First-principles data

[one-shot HSE06 on r2SCAN+rVV10 orbitals and geometries] substrate-free ZrO2 film 6 cation layers thick, cut parallel to the (001) plane of the tetragonal P42/nmc crystal, Miller indices referred to a 3.6 × 3.6 × 5.2 Å cell, clean surface (remark: this method missed its lab check; the k-mesh can miss a band edge): depth of the bulk valence band maximum below the average of the two surface vacuum levels = 8.84 eV
[r2SCAN+rVV10] vacuum-separated HfO2 (011) slab containing 8 cation layers and constructed from the monoclinic structure (space group P21/c), -3% in-plane biaxial strain, unpassivated (remark: the same calculation in HSE06 missed its lab check; the k-mesh can miss a band edge): depth of the bulk valence band maximum below the average of the two surface vacuum levels = 7.65 eV
[one-shot HSE06 on r2SCAN+rVV10 orbitals and geometries] a free-standing (100) film of 2 cation layers cut from polar orthorhombic (Pca21) Hf0.5Zr0.5O2, polar axis c, Hf and Zr in alternate planes, with 2 H2O taken up on each face per 26 Å² cell (remark: not checked against measurements; sensitive to the arrangement of H; the k-mesh can miss a band edge): ionisation energy of the positively polarised face = 7.05 eV, IE of the P⁻ face = 7.22 eV, E_vac − E_CBM at the positive polar face = 0.95 eV, EA of the negatively polarized surface = 1.12 eV, theoretical E_gap (counting any surface states) = 6.10 eV
[HSE06 on r2SCAN+rVV10 geometries] unsupported (110) nanosheet of 6 cation layers taken from cubic rock-salt AlN (Fm-3m), zero adsorbate coverage (remark: not checked against measurements; the k-mesh can miss a band edge): ionization energy averaged over both surfaces = 5.21 eV, E_vac − E_CBM averaged over both faces = 2.98 eV, theoretical E_gap (counting any surface states) = 2.24 eV
[one-shot HSE06 on r2SCAN+rVV10 orbitals and geometries] free-standing Al2O3(001) (θ parent phase, C2/m, thickness of 6 cation layers), Miller indices referred to a 11.8 × 2.9 × 5.6 Å cell, 2×1 surface cell, 2 NH3 adsorbed per 34 Å² cell on each surface (remark: this method missed its lab check; sensitive to the arrangement of H; the k-mesh can miss a band edge): depth of the bulk valence band maximum below the average of the two surface vacuum levels = 6.97 eV
[r2SCAN+rVV10] a free-standing (100) film of 6 cation layers cut from β (C2/m) Ga2O3, indexed on a 12.2 × 3.0 × 5.8 Å cell, 2×1 cell, with 2 H2O taken up on each face per 35 Å² cell (remark: the same calculation in HSE06 missed its lab check; sensitive to the arrangement of H; the k-mesh can miss a band edge): ionization energy from the bulk VBM at the surface with the higher vacuum level = 6.42 eV, ionization energy from the bulk VBM at the surface with the lower vacuum level = 6.02 eV
[one-shot HSE06 on r2SCAN+rVV10 orbitals and geometries] unsupported orthorhombic TiO2(110) film (α-PbO2 type, Pbcn, 6 cation layers), Miller indices referred to a 4.5 × 5.5 × 4.9 Å cell, clean surface (remark: not checked against measurements; the k-mesh can miss a band edge): ionization energy averaged over both surfaces = 8.19 eV
[one-shot HSE06 on r2SCAN+rVV10 orbitals and geometries] a free-standing (11-20) film of 10 cation layers cut from wurtzite (P63mc) GaN, with 3 HF taken up on each face per 29 Å² cell (remark: not checked against measurements; some molecules are loosely bound and turn easily; sensitive to the arrangement of H; the k-mesh can miss a band edge): ionisation potential referenced to the higher of the two faces' vacuum levels = 8.40 eV, ionisation energy on the lower-vacuum-level side = 7.14 eV, electron affinity χ on the side with the higher vacuum level = 4.85 eV, EA (lower-vacuum-level face) = 3.59 eV, theoretical E_gap (counting any surface states) = 3.55 eV